LAK run on an O vacancy in a stack of monoclinic ZrO2(010) between TiN(001) electrodes, 4.6 Å from the electrode's outer plane at interface 1, in the monoclinic ZrO2, at a site bonded to 3 Zr, 9.2×10¹³ per cm² (remark: one site in one model; includes another atom's leaving its site; not checked against measurements) finished: defect formation energy at the electrode Fermi level, referenced to O₂ molecules = 5.96 eV, scavenging energy to move this site's O into the electrode (negative if favourable) (on an inner site of the electrode's N in its middle plane, which is pushed towards the interface or into it) = 7.59 eV, oxygen scavenging energy of this site, with the O filling an existing N vacancy of the electrode (negative = favorable) = 1.49 eV, energy cost of taking O from this site to the nearer interface (negative = energy gain) = 0.39 eV
PBE0-D3(BJ)//ωB97X-D3(BJ) run on gas-phase ion-pair formation e⁻ + PhNHMe → C7H8N⁺ (SMILES C[N]c1ccccc1) + H⁻ + e⁻, parent molecule: N-methylaniline (remark: not checked against measurements) finished: thermodynamic threshold (T = 0 K) = 10.73 eV
PBE0-D3(BJ)//ωB97X-D3(BJ) run on gaseous BMe2(OtBu), name: (tert-butoxy)dimethylborane (remark: not checked against measurements) finished: IE_v = 9.58 eV, adiabatic ionisation energy = 8.94 eV
r2SCAN+rVV10 run on Si₂N₂O in the amorphous state, reaction Si-O + NH3 → Si-NH2 + H-O of one molecule with one Si-O bond, product of the attack on Si with 3 O and 1 N neighbours, at one 1.63 Å bond chosen for a low-lying transition state, the departing O joined to 2 Si at 120° to the bond (remark: a learned potential made the glass; the attacked bond doesn't fully break) finished: q_Bader(attacked Si) = 3.19 e, net atomic charge of the leaving O from Bader analysis = -1.57 e, Bader charge on the N atom of the molecule = -1.61 e, AIM charge on the hydrogen atom being transferred = 0.68 e
CCSD(T)-corrected RPA+rSE//r2SCAN+rVV10 run on SiH4 adsorbed on α-cristobalite SiO2(101) with 4.9 OCH3 per nm², coverage 0.61 per nm², intact (remark: not checked against measurements) finished: adsorption energy E_ads (negative = exothermic) = -0.24 eV
transition-state theory on ωB97M-V with Lindemann falloff run on gas-phase reaction SiI(CH3)3 → Si(CH2)(CH3)2 + HI (remark: this method missed its lab check on main-group rates; the saddle lies below the separated products) finished: log10 of the rate constant in s⁻¹ at 300 °C in 100 Pa of N₂ = -13.0
ωB97M-V/SMD//B3LYP-D4 run on second transition state in the aqueous cleavage of the Si-Si bond of SiH2-SiH2 in the ring SiH2(SiH2)5 (a cluster model of amorphous silicon) by water, 3 further explicit waters, in pure water, associative path; at this point: Si-Si breaks finished: Wiberg bond index of the Si–Si bond to the leaving group = 0.52, central Si atomic charge (IAO) = 0.68 e, IAO charge on the leaving Si = -0.12 e
optB88-vdW//rev-vdW-DF2 run on decomposition of adsorbed CH₂C(C)CH₂ to adsorbed CH₂CC and CH₂ over the Mo/N-terminated (001) surface of β-Mo₂N (remark: the same calculation in rev-vdW-DF2 missed its lab check; the program warned about an electronic state) finished: Ea from the adsorbed reactant = 1.58 eV
ωB97M-V/SMD//B3LYP-D4 with no outer waters run on [Fe(NO₂)(H₂O)₅]²⁺(aq), pentagonal bipyramidal, sextet, ligand bound by 2 O; ligand, in any protonation state: nitrite finished: HOMO energy level (E_HOMO) = -10.848 eV, energy of the lowest unoccupied molecular orbital (which may be diffuse) = -2.268 eV, continuum solvation free energy ΔG_solv = -995.5 kJ/mol, total dipole moment (COM origin) = 16.60 D
optB88-vdW//rev-vdW-DF2 run on surface reaction CH₃NC(CH₂)NCH_ads → CH₃NCCH₂_ads + HCN_ads over Ru(101̄1) (remark: the same calculation in rev-vdW-DF2 missed its lab check) finished: Ea from the adsorbed reactant = 0.51 eV
DFT-r2SCAN run on 180° domain wall parallel to (112̄0) in CdSe (wurtzite, P6_3mc), armchair domain wall between opposite polarities, -3% biaxial strain transverse to the polar axis (remark: not checked against measurements) finished: domain wall energy = 139 mJ/m², domain-wall motion barrier per unit wall area = 117.7 mJ/m², polarization difference across the domain wall = 106.9 μC/cm²
HSE06 on r2SCAN+rVV10 geometries run on free-standing (011) slab of polar orthorhombic (Pca21) Hf₀.₅Zr₀.₅O₂ with 8 cation layers, polar axis c, Hf and Zr in alternate planes, at -1.5% biaxial strain, with 1 × (OH⁻ added on the positive face and H⁺ added on the negative face) per 36 Å² cell (remark: not checked against measurements; sensitive to the arrangement of H) finished: difference in vacuum energy level, positively poled face minus negatively poled face = 1.09 eV
r2SCAN+rVV10 on rev-vdW-DF2 geometries run on pristine (110) facet of W, ordered monolayer of the phosphonic acid C2H7O3P (R-PO(OH)2 → RPO3H* + ½ H2, R = ethyl), areal density 4.04 nm⁻², 2-molecule supercell (remark: not checked against measurements) finished: grafting energy per molecule from the vapour onto the ungrafted surface (favourable when negative) = -3.05 eV, substrate workfunction (WF) before SAM deposition = 5.02 eV
r2SCAN+rVV10 run on isolated slab with 8 metal-atom layers built from bulk P42/nmc HfO₂ in the (001) orientation, Miller indices based on a 3.6 × 3.6 × 5.2 Å unit cell, relaxed in-plane lattice constants, areas taken before relaxation, unpassivated (remark: not checked against measurements; the film left that phase as it relaxed, and what it became depends on the search) finished: interlayer spacing between cation layers 1 and 2 (numbered from the surface, averaged over both faces) = 2.439 Å, interlayer spacing between cation layers 2 and 3 (numbered from the surface, averaged over both faces) = 2.721 Å, interlayer spacing between cation layers 3 and 4 (numbered from the surface, averaged over both faces) = 2.424 Å, interlayer spacing between cation layers 4 and 5 (numbered from the surface, averaged over both faces) = 2.714 Å
DFT-HSE06 run on rutile TiO₂ (P4₂/mnm, no. 136), silver-on-titanium substitution (remark: less sure for a partly filled d or f shell; a charge may not be stable; the host's gap is unsure) finished: (+/0) charge transition level above the VBM = 0.63 eV, (+/0) charge transition level below the CBM = 2.77 eV, (0/-) charge transition level above the VBM = 0.82 eV, (0/-) charge transition level below the CBM = 2.59 eV
ωB97X-D3(BJ) run on gaseous BiPh3⁻, doublet, anion of: triphenylbismuth (remark: the ion is at best metastable) finished: Hirshfeld charge of the bismuth atom = 0.18 e, least positive Hirshfeld charge on one phenyl ligand = -0.42 e, most positive Hirshfeld charge on one phenyl ligand = -0.35 e, Hirshfeld spin on Bi = 0.47, lowest Hirshfeld spin population on one phenyl ligand = 0.10, highest Hirshfeld spin population on one phenyl ligand = 0.21